DFT results

1. amorphous InGaZnO₄, Ga atom (bonded to 5 O; to 4 O without the defect; 3.93 Å from the defect) at interstitial H (charge -1; as a hydroxyl; nearest metals Zn at 2.2 Å, Ga at 2.4 Å, Ga at 2.6 Å, In at 2.7 Å and Ga at 3.1 Å): r2SCAN (remark: such values missed their lab check; a learned potential made the glass; the structure isn't a minimum in HSE06; metals trap two of the electrons, and in HSE06 such forms are almost never as stable as charge +1; includes a lasting rearrangement of the glass) nuclear quadrupole coupling constant C_Q of ⁷¹Ga -11.9 MHz, electric field gradient asymmetry parameter 0.49